Computed values

[PBE0-D3(BJ)/SMD//B3LYP-D4 with 12 explicit outer waters] complexation equilibrium [Mg(H2O)6]²⁺ + C3H2O4²⁻ ⇌ [Mg(C3H2O4)(H2O)4] + 2 H2O in water, ligand, in any protonation state: malonate (remark: the same calculation in ωB97M-V/SMD missed its lab check; the method's mean absolute error on like measurements is 2.2 log units): log K for binding at 25 °C = 4.5